compound & space group & system & functional & remark & result & measured \\
\hline
Be$_4$IrAl & F$\bar{4}$3m & - & GGA-PBEsol & doubtful & mean electronic relative permittivity 17.54; long-wavelength refractive index (mean over directions) 4.188 & - \\
CsKCAs$_2$ & C2/m & SL with (m, n) = (2, 2) & GGA-PBEsol & doubtful & mean electronic relative permittivity 4.456; long-wavelength refractive index (mean over directions) 2.111 & - \\
Lu$_2$TaNbO$_8$ & P$\bar{1}$ & SL with (m, n) = (2, 2) & GGA-PBEsol & - & mean electronic relative permittivity 4.954; long-wavelength refractive index (mean over directions) 2.226 & - \\
Al2SbAs & P-421m & 2 + 2 superlattice & EV93 & - & mean electronic relative permittivity 9.367; onset of strong absorption (10 per μm) 2.547 eV; reflectance at 589 nm 32.66 %; refractive index at 589 nm 3.665; extinction coefficient at 589 nm 0.085; refractive index at 193 nm 1.063 & - \\
SnGeO$_4$ & I$\bar{4}$m2 & SL with (m, n) = (1, 1) & GGA-PBEsol & - & mean electronic relative permittivity 4.192; long-wavelength refractive index (mean over directions) 2.047 & - \\
Cu$_2$C$_2$N$_2$SeS & Pm & SL with (m, n) = (1, 1) & GGA-PBEsol & - & mean electronic relative permittivity 5.063; long-wavelength refractive index (mean over directions) 2.250 & - \\
SiGeS4 & I-4 & 1 + 1 superlattice & GGA-PBEsol & - & mean electronic relative permittivity 5.867; long-wavelength refractive index (mean over directions) 2.422; birefringence (extraordinary less ordinary index) 0.051 & - \\
zinc-blende gallium(III) nitride & - & - & GGA-PBEsol & - & mean electronic relative permittivity 5.966; long-wavelength refractive index (mean over directions) 2.442; birefringence (extraordinary less ordinary index) 0.000 & electronic permittivity 5.35 (zinc blende, single crystal, 300 K), refractive index 2.5 (zincblende, at 413 nm) \\